Simulation summary

Within r2SCAN, Ba3IrN3 (P6_3/m, no. 176) is found to have a magnitude of the N quadrupole coupling constant of 1.00 MHz and a highest pure quadrupole resonance frequency of nitrogen of 0.771 MHz. CsYGeBr6 (P312, no. 149) was studied in r²SCAN+rVV10, where its magnitude of the Br quadrupole coupling constant equals 91.7 MHz and its highest pure quadrupole resonance frequency of bromine equals 50.6 MHz. Within r²SCAN+rVV10, LaScSe3 (Pnma, no. 62) is found to have a magnitude of the Sc quadrupole coupling constant of 9.38 MHz and a highest pure quadrupole resonance frequency of scandium of 1.89 MHz. Ca3Mg2Pd3 (P6_3/mcm, no. 193) was studied in r2SCAN, where its magnitude of the Mg quadrupole coupling constant equals 0.426 MHz, its highest pure quadrupole resonance frequency of magnesium equals 0.128 MHz, its palladium electric field gradient (Vzz) equals 7.34 ×10²¹ V/m², its (Vxx − Vyy)/Vzz at the Pd site equals 0.43, its magnitude of the Pd quadrupole coupling constant equals 117 MHz and its highest pure quadrupole resonance frequency of palladium equals 34.0 MHz.